r²SCAN ΔSCF on r²SCAN+rVV10 geometries gives a surface Hf atom (bonded to 5 O; 0.8 Å below the surface's top heavy atom) of clean amorphous HfO2 (remark: its lab check passed, but had no case like this; one small patch, and a learned potential made the glass; less sure for a transition metal in a compound) a Hf 4f7/2 binding energy shift relative to the substrate peak of -0.46 eV, an initial-state contribution to the substrate-referenced hafnium 4f7/2 binding-energy shift of -0.67 eV and a final-state contribution to the Hf 4f7/2 core-level shift relative to the substrate peak of 0.21 eV.
HSE06 ΔSCF on r²SCAN+rVV10 geometries gives a Hf atom (in C3H7Cl2HfO; bonded to O and 2 Cl, and to 2 O of the surface) of the adsorbed product of the step O-HfCl3* + iPrOH → O-HfCl2(OiPr)* + HCl (earlier: HfCl4 binds at O-H and loses Cl as HCl) on silanol-terminated SiO2 (α-cristobalite, (101) face) with 4.9 single ≡Si–OH sites per nm² (surface coverage 0.61 nm⁻²) (remark: not checked against measurements; the product may have lower forms; less sure for a transition metal in a compound) a ΔEB(Hf 4f7/2) relative to Hf bound to 4 Cl in HfCl4(g) of -1.56 eV.